Computed values

Task: estimate the r2SCAN meta-GGA result for an H atom (neighbours Ga at 1.59 Å (which has 4 O); nearest O at 2.49 and 2.60 Å) at an O vacancy holding one H (charge -1; as H on metal; the missing O was bonded to 2 In and 2 Ga; nearest metals Ga at 1.8 Å, Ga at 2.3 Å, In at 2.5 Å, Zn at 3.4 Å and In at 3.5 Å) in InGaZnO4 quenched into the amorphous state at 270 K ps⁻¹ (remark: such values missed their lab check, which had only other elements; a learned potential made the glass; the structure isn't a minimum in HSE06; it may ionize in a larger cell; metals trap two of the electrons, and in HSE06 such forms are almost never as stable as charge +1; includes a lasting rearrangement of the glass).
Answer: C_Q(²H) 0.060 MHz and EFG asymmetry parameter η 0.15

Task: estimate the r2SCAN meta-GGA result for an H atom (neighbours In at 1.85 Å (which has 4 O), Zn at 1.98 Å (4 O); nearest O at 2.62 and 2.64 Å) at an O vacancy holding one H (charge +1; as H on metal; the missing O was bonded to 1 In, 1 Ga and 2 Zn; nearest metals Zn at 1.6 Å, In at 2.0 Å, Ga at 2.5 Å, Zn at 3.1 Å and Zn at 3.3 Å) in In-Ga-Zn oxide (amorphous, 1:1:2 metal atomic ratio) (remark: such values missed their lab check, which had only other elements; a learned potential made the glass; includes a lasting rearrangement of the glass).
Answer: C_Q(²H) 0.034 MHz and EFG asymmetry parameter η 0.54

Task: estimate the HSE06 on r²SCAN geometries result for an H atom (neighbours In at 1.80 Å (which has 4 O); nearest O at 2.52 and 2.69 Å) at an O vacancy holding one H (charge +1; as H on metal; the missing O was bonded to 3 In and 1 Zn; nearest metals In at 1.9 Å, In at 2.5 Å, Zn at 2.6 Å, In at 2.7 Å and In at 3.3 Å) in In-Ga-Zn oxide (amorphous, 2:1:1 metal atomic ratio) (remark: such values missed their lab check, which had only other elements; a learned potential made the glass; includes a lasting rearrangement of the glass).
Answer: C_Q(²H) 0.044 MHz and EFG asymmetry parameter η 0.41

Task: estimate the HSE06 on r²SCAN geometries result for an H atom (neighbours Ga at 1.55 Å (which has 3 O); nearest O at 2.49 and 2.52 Å) at an O vacancy holding one H (charge -1; as H on metal; the missing O was bonded to 2 Ga and 1 Zn; nearest metals Zn at 1.2 Å, Ga at 1.8 Å, Ga at 2.2 Å, Zn at 3.1 Å and Zn at 3.6 Å) in amorphous In-Ga-Zn oxide (In:Ga:Zn = 1:3:2) (remark: such values missed their lab check, which had only other elements; a learned potential made the glass; metals trap two of the electrons, and in HSE06 such forms are almost never as stable as charge +1; includes a lasting rearrangement of the glass).
Answer: C_Q(²H) 0.077 MHz and EFG asymmetry parameter η 0.10